Calculated properties

Q: What does B2GP-PLYP-D3(BJ)//ωB97X-D3(BJ) give for the gas-phase dissociative ionization e⁻ + Zr(allyl)Cl3 → Zr(allyl)Cl2⁺ + Cl + 2 e⁻ (remark: not checked against measurements)?
A: The minimum energy thermochemically required for the reaction at 0 K is 11.35 eV.

Task: estimate the B2GP-PLYP-D3(BJ)//ωB97X-D3(BJ) result for the gas-phase dissociative ionization e⁻ + OsBr2 → OsBr⁺ + Br + 2 e⁻ (remark: not checked against measurements; includes a large, rough spin-orbit shift).
Answer: minimum energy thermochemically required for the reaction at 0 K 11.98 eV